Simulation summary

formula & symmetry & system & theory & remark & change in relaxed cleavage energy per chromium atom (energy of segregation from the crystal to the cleaved surface, negative means embrittlement) [eV] & relative change in relaxed work of separation with respect to the pure crystal [%] \\
\hline
copper (Cu) & Fm-3m & brittle cleavage along a (100) sheet of Cr solutes occupying Cu lattice sites, 3.92 Cr atoms/nm² (1 per 4 primitive surface cells), charge-neutral supercell, cleaved between atomic layers 1.79 Å apart & r2SCAN & this method missed its lab check & -0.14 & -2.4 \\